Calculations on MnSc2TiO6 (R3) with DFT-HSE06 yield a sizes of the largest moments within atomic spheres (Mn) of 4.13 μB. With DFT-HSE06, we obtain for Cs2MnZr3O8 (R3m) a sizes of the largest moments within atomic spheres (Mn) of 4.20 μB. With DFT-HSE06, we obtain for NbP2S6 (P1) a sizes of the largest moments within atomic spheres (Nb) of 0.60 μB. With DFT-HSE06, we obtain for NaNiRhCl6 (P-31c) a sizes of the largest moments within atomic spheres (Ni) of 1.70 μB. Calculations on Na2SrMnI6 (R3) with DFT-HSE06 yield a sizes of the largest moments within atomic spheres (Mn) of 4.65 μB. With DFT-HSE06, we obtain for CoPuBr6 (C2/m) a sizes of the largest moments within atomic spheres (Pu) of 4.09 μB and a sizes of the largest moments within atomic spheres (Co) of 2.67 μB. With DFT-HSE06, we obtain for RbMn(CO3)2 (P-1) a sizes of the largest moments within atomic spheres (Mn) of 3.39 μB. Calculations on SrMn3Cr4O12 (Im-3) with DFT-HSE06 yield a sizes of the largest moments within atomic spheres (Mn) of 3.39 μB and a sizes of the largest moments within atomic spheres (Cr) of 2.32 μB. With DFT-HSE06, we obtain for NiSc2NpO8 (C2/m) a sizes of the largest moments within atomic spheres (Ni) of 0.95 μB. With DFT-HSE06, we obtain for LiCoMnO4 (Imma) a sizes of the largest moments within atomic spheres (Mn) of 2.67 μB. Calculations on C10H12ClCuNO4 (P-1) with DFT-HSE06 yield a sizes of the largest moments within atomic spheres (Cu) of 0.75 μB. With DFT-HSE06, we obtain for Tl2MnCl2F2 (I4/mmm) a sizes of the largest moments within atomic spheres (Mn) of 4.31 μB. With DFT-HSE06, we obtain for La2NiFeO6 (C2/m) a sizes of the largest moments within atomic spheres (Fe) of 3.77 μB and a sizes of the largest moments within atomic spheres (Ni) of 1.48 μB. Calculations on ScWO4 (Cmmm) with DFT-HSE06 yield a sizes of the largest moments within atomic spheres (W) of 0.44 μB. With DFT-HSE06, we obtain for Li2ZnMnCl6 (R3) a sizes of the largest moments within atomic spheres (Mn) of 4.48 μB. With DFT-HSE06, we obtain for AgGa2Se4 (I-4) a sizes of the largest moments within atomic spheres (Ag) of 0.14 μB and a sizes of the largest moments within atomic spheres (Se) of 0.13 μB.